Q: What does r²SCANh give for AlLiO4Ti (#74)?
A: The formation energy from the elements is -3.1 eV atom⁻¹.

Task: estimate the r2SCAN meta-GGA result for Ni2InGa (Pmm2).
Answer: formation energy from the elements -0.3 eV atom⁻¹

Task: estimate the r2SCAN meta-GGA result for Ca6N14Ta5Ti3 (#166).
Answer: formation energy from the elements -1.5 eV atom⁻¹

Task: estimate the r2SCAN meta-GGA result for HfN2O3Si2 (#55).
Answer: formation energy from the elements -2.4 eV atom⁻¹

Q: What does r2SCAN meta-GGA give for TaNb (Pm-3m)?
A: The formation energy from the elements is 0.0 eV atom⁻¹.

Q: What does r²SCAN+D4 give for CdS (#194)?
A: The formation energy from the elements is -0.7 eV atom⁻¹.
In the lab, CdS (ZnS type) shows a formation enthalpy of -0.84 eV/atom.

Q: What does DFT (PBEsol) give for Al4CuScSiTi (#25)?
A: The formation energy from the elements is -0.4 eV atom⁻¹.

Task: estimate the r²SCAN+rVV10 result for Cr2PtSe6 (#162).
Answer: formation energy from the elements -0.6 eV atom⁻¹

Q: What does r2SCAN meta-GGA give for Fe9Te8 (Fm-3m)?
A: The formation energy from the elements is 0.0 eV atom⁻¹.

Task: estimate the r2SCAN meta-GGA result for In2Re7Y3 (#166).
Answer: formation energy from the elements 0.0 eV atom⁻¹

Q: What does r²SCAN+rVV10 give for PbHfCl6 (R-3)?
A: The formation energy from the elements is -1.9 eV atom⁻¹.

Task: estimate the r2SCAN meta-GGA result for orthorhombic SeSn (#62).
Answer: formation energy from the elements -0.5 eV atom⁻¹
In experiments on it, the formation enthalpy is -88.7 kJ/mol (298.15 K).